First-principles data

AlN(10-10), with one NH2 on each top Al and one H on each top N, after adsorbing 8.6 HCl per nm², removal of one surface atom as AlCl3(g), 0.93 nm² cell
functional: rev-vdW-DF2//r2SCAN+rVV10
remark: not checked against measurements; a rebuilt layer, which a real surface needn't reach; an upper bound
ΔE_rem (minimum over sites found, any ligands supplied by the surface): 3.50 eV

Ge(110), with one H on each top Ge atom, etch step (*Ge)(*GeH)2Ge• + CF3I(g) → (*Ge)(*GeH)2GeI + CF3(g) (the dangling bond taking I from CF3I), 1.36 nm² cell
functional: r2SCAN+rVV10
outward surface dipole change per cell from before to after the step, with any gas-phase product removed: -0.15 e Å

amorphous indium gallium zinc oxide with an atomic ratio of In:Ga:Zn = 1:3:2, O atom (bonded to 2 Ga and 1 Zn; 3.59 Å from the defect) at an O vacancy (charge 0; the missing O was bonded to 1 Ga and 3 Zn; nearest metals Zn at 1.2 Å, Ga at 1.4 Å, Zn at 3.0 Å, Zn at 3.2 Å and Ga at 3.2 Å)
functional: r²SCAN
remark: such values missed their lab check; a learned potential made the glass; includes a lasting rearrangement of the glass
electric quadrupole coupling constant C_Q of the O-17 nucleus: 5.23 MHz
EFG tensor asymmetry: 0.62

atomic Cl adsorbed on Si-terminated C54-TiSi2(111) precovered with 1.7 C6H6 per nm², 1.82 nm² cell
functional: optB88-vdW//rev-vdW-DF2
remark: the same calculation in rev-vdW-DF2 missed its lab check on clean surfaces; the clean surface's cell may differ in width
coverage-induced change in adsorption energy from the clean surface (positive if weaker): -0.11 eV

TaCl dissociation (TaCl* → Ta* + Cl*) on Al3Ta(110), Al terminated, at an Al precoverage of 17.2 per nm², 1.4 nm² cell
functional: harmonic transition-state theory on rev-vdW-DF2
remark: this method missed its lab check on clean surfaces' barriers; the surface itself rearranges; a lower path, on which other bonds change too, may exist
log10 of the rate constant of the forward reaction in s⁻¹ at 200 °C: -2.2
log10 of the rate constant of the forward reaction in s⁻¹ at 300 °C: 0.3
log10 of the rate constant of the forward reaction in s⁻¹ at 400 °C: 2.1

initially clean Ru(0001) with 15.9 Cl atoms added per nm², recoil ejection of Cl from the surface, kick along the outward normal to the Cl atom, which has 1 Cl-Ru bond to the surface and is outermost, 0.76 nm² cell at 0 K
functional: r2SCAN molecular dynamics
remark: this method missed its lab check on differences between elements' cohesive energies; may be off, as the trajectory didn't conserve energy well; from the kinematics of one elastic head-on hit from behind, so not a sputtering threshold
minimum incident He ion energy to reach the recoil threshold: 9.34 eV
minimum incident Ne ion energy to reach the recoil threshold: 3.68 eV
minimum incident Ar ion energy to reach the recoil threshold: 3.42 eV
minimum incident Kr ion energy to reach the recoil threshold: 4.07 eV
minimum incident Xe ion energy to reach the recoil threshold: 5.09 eV
threshold electron energy for knock-on ejection: 52.3 keV

palladium monosilicide (PdSi) (space group Pnma), (101) slab, MnP-type structure, axes b < a < c, 16.5 Å slab, relaxed in the 1×1 cell, cut between atomic planes 0.85 Å apart, with Si outermost on both sides, for the Pd atom 0.53 Å below the outermost atom
functional: r²SCAN
vertical shift from the bulk lattice site (positive towards the vacuum): -0.05 Å
lateral atomic relaxation from the bulk-truncated position: 0.05 Å
Bader charge: -0.68 e
shortest Pd-Si interatomic distance: 2.36 Å

non-crystalline sp² BN, reaction B-N + HCl → B-Cl + H-N of one molecule with one B-N bond, at one 1.51 Å bond picked for a low product, with the attacked B bonded to 3 N, and the leaving N to 3 B at angles of 105° and 135° to the bond
functional: PBE0-D3(BJ) on r2SCAN+rVV10 geometries
remark: the glass is a bond-switching model; the molecule splits at another bond first
calculated cell bandgap at the Γ point after the reaction: 4.35 eV

AlCl-covered Al/Ru-terminated RuAl(110), 1.01 nm² cell
functional: r2SCAN+rVV10//rev-vdW-DF2
remark: not checked against measurements; at best metastable in rev-vdW-DF2; a forced packing, past saturation; the slab's lower magnetic state isn't used
average E_ads at 12.8 adsorbates/nm², negative for exothermic adsorption: -2.79 eV

tetragonal strontium titanium trioxide (space group I4/mcm), Tc dopant on a Ti site, charge +1, spin 1, about C1 symmetry, nucleus: O with 1 Tc at 1.97 Å, 1 Ti at 1.99 Å and 2 Sr at 2.69 to 2.70 Å, 1.97 Å from the atom with the most spin
functional: DD-PBE0 on HSE06 geometries
remark: some of the distortion may be the host's own
isotropic part of the ¹⁷O hyperfine tensor: -1.12 MHz
¹⁷O dipolar hyperfine coupling T (A∥ = a_iso + 2T): 4.35 MHz
e²qQ/h for ¹⁷O: -3.45 MHz
atomic spin population (Voronoi partitioning): 0.111 electrons

CHCHCC adsorbed on Si/Ti-terminated Ti5Si3(0001)
functional: rev-vdW-DF2
remark: the program warned about an electronic state
q_Bader(ads): -2.67 e
ΔΦ_ads at an area of 1.44 nm² per adsorbate: -0.06 eV
maximum harmonic vibrational wavenumber of the adsorbate: 3042 cm-1

O vacancy near the interface of amorphous HfO2 on single-layer WSe2, 3.2 Å into the amorphous HfO2 from interface 1, at a site bonded to 3 Hf
functional: TASK
remark: one site in one model; a nearby site is lower; a lower state of another sort isn't counted; the defect moves or rebonds away from this site; a lower structure may be missing; the same calculation in HSE06 missed its lab check
effective correlation energy U (negative for negative-U behavior), charge state +1: 0.45 eV

gaseous Mg(SiMe3)Cl, name: chloro(trimethylsilyl)magnesium
functional: r2SCAN-D4//ωB97X-D3(BJ)
remark: not checked against measurements
VIE: 8.27 eV
AIE: 7.62 eV
adiabatic electron affinity (EA_a): 0.76 eV
vertical detachment energy of the anion: 1.33 eV

amorphous indium gallium zinc oxide with an atomic ratio of In:Ga:Zn = 3:1:1, In atom (bonded to 6 O; 3.50 Å from the defect) at an O vacancy holding one H (charge +1; as H on metal; the missing O was bonded to 3 In and 1 Zn; nearest metals In at 2.1 Å, In at 2.2 Å, Zn at 2.6 Å, In at 2.7 Å and Zn at 2.9 Å)
functional: HSE06 on r2SCAN geometries
remark: such values missed their lab check, which had only other elements; a learned potential made the glass
¹¹⁵In NMR quadrupolar coupling parameter C_Q: -129 MHz

Si(110) surface with all other sites capped by H, band of the bend of SiH bonded to Ge and two Si (mixed with the bend of SiH bonded to three Si; 2 modes per cell) beside the reacting site before the step SiH2Cl2(g) → SiH2Cl* + Cl* (at two bonded surface atoms (bare Si and bare Ge)), 1.3 nm² cell
functional: GGA-PBEsol
remark: not checked against measurements; rough, from few k-points
in-plane infrared intensity Ix + Iy per cell: 440 km/mol

SiO2/Si(001) (model 3), Si atom (bonded to 1 H at 1.49 Å and 3 Si at 2.31 to 2.33 Å; bonded to the added H; 2.1 Å into the Si from the interface) at a Si vacancy with added H (charge 0; spin moment 1 μB; 3.0 Å into the Si from the interface) in a stack
functional: PBEsol ΔSCF on HSE06 geometries
remark: atoms' shifts narrowly missed their lab check; one small model of the interface; atoms move off their sites; the frozen core made Si's shifts 12% too large in test molecules
initial-state contribution to the Si 2p core-level shift relative to the mean line position inside the defect-free Si: -0.45 eV
final-state shift ΔEFS(Si 2p) from the mean line inside defect-free Si: 0.25 eV